Calculated properties

[HSE06 hybrid DFT] ilmenite-type CaSnO3, O vacancy defect (remark: further charges may be stable): transition level above valence band (+2/+1) = 2.76 eV, transition level below conduction band (+2/+1) = 2.04 eV, transition level above valence band (+1/0) = 2.93 eV, transition level below conduction band (+1/0) = 1.87 eV
[r2SCAN meta-GGA] ZrAu3 [Pmmn], (010) surface, ending in 2 Au over ZrAu: work function = 5.0 eV